Simulation summary

Task: estimate the r2SCAN result for tetragonal FePt₄Ag in P4/mmm.
Answer: magnetic moment per atom 0.69 μ_B/atom

Q: What does r2SCAN give for tetragonal Sr₂RhPdN in P4/mmm?
A: The 4d-projected local density of states at the Fermi level per eV per strontium atom is 0.29, the 4d-projected local density of states at the Fermi level per eV per rhodium atom is 0.52, the 4d-projected local density of states at the Fermi level per eV per palladium atom is 0.18 and the 2p-projected local density of states at the Fermi level per eV per nitrogen atom is 0.25.

Q: What does r2SCAN give for tetragonal MgTi₂Pd₃ in P4/mmm?
A: The Vzz at the Mg nucleus is -0.19 ×10²¹ V/m², the EFG asymmetry parameter η at the Mg site is 0.00, the magnitude of CQ(Mg) is 0.909 MHz, the highest nuclear quadrupole resonance frequency of magnesium is 0.273 MHz, the Vzz at the Ti nucleus is 0.47 ×10²¹ V/m² and the EFG asymmetry parameter η at the Ti site is 0.00.

Q: What does r2SCAN+rVV10 give for S in P212121?
A: The CBM effective mass is 0.91 m0.

Task: estimate the r2SCAN result for cubic CuAl in Pm3̄m.
Answer: reflectivity for light of wavelength 450 nm 78 %, reflectivity for light of wavelength 550 nm 78 %, reflectivity for light of wavelength 633 nm 75 % and reflectivity for light of wavelength 650 nm 75 %

Q: What does r2SCAN give for Na3HfV2Se6 in C2/m?
A: The electron DOS mass mde is 17 m0, the CB effective density of states at 300 K is 1.7e+21 cm^-3, the energy separation to the next conduction band of the same spin is 0.97 eV, the hole effective mass is 2.7 m0, the mdh* is 4.0 m0 and the effective density of states in the valence band at 300 K is 2e+20 cm^-3.

Q: What does r2SCAN give for tetragonal Y₅ZrZn₄ in P4/mmm?
A: The number of electrons in occupied 4d states per Y atom is 2.4, the normalized first moment of the occupied Y 4d projected density of states about EF is -1.59 eV, the number of electrons in occupied 4d states per Zr atom is 3.1, the normalized first moment of the occupied Zr 4d projected density of states about EF is -0.89 eV, the number of electrons in occupied 3d states per Zn atom is 9.9 and the normalized first moment of the occupied Zn 3d projected density of states about EF is -7.20 eV.

Q: What does r2SCAN give for trigonal RbNaSO₄ in P31c?
A: The mean atomic volume is 17.1 A^3/atom.